{"formula": "previously adsorbate-free (110) face of rutile-structure SnO2 in which 2 bromine atoms take the place of each of 4.7 oxygen atoms per nm²", "case": "surface area of 1.29 nm² per cell", "xc": "r²SCAN+rVV10", "remark": "from a provisional projection; sensitive to the slab's thickness", "initial-state average ICOHP of the back bonds to O left unbroken, for surface Sn that gains 1 added Br neighbours [eV]": -5.00, "mean ICOHP of the intact Sn–O back bonds after modification, for surface Sn bonded to 1 added Br [eV]": -4.42}